compound	case	functional	remark	result
transition state of the gas-phase abstraction MoH2(EtCp)2 + OH → MoH2(cyclo[C(CHCH3)CHCHCHCH])(EtCp) + H2O	reaction path with spin multiplicity 2	ωB97X-D3(BJ)	-	breaking C–H bond length 1.39 Å; Mayer bond order for the C-H bond being cleaved 0.51; interatomic distance R(O-H) of the incipient bond 1.22 Å; Mayer bond order between the bond-forming O and H atoms 0.47
TiN(100) surface with one top-plane N atom replaced by Si	structural relaxation displaces silicon from the site	RPBE on rescaled rev-vdW-DF2 geometries	the same calculation in rev-vdW-DF2 missed its lab check on pure metals; reference state: run without spin, though it may be magnetic	segregation energy relative to the equivalent site 4.3 Å below the surface (negative if this site is favored) -4.00 eV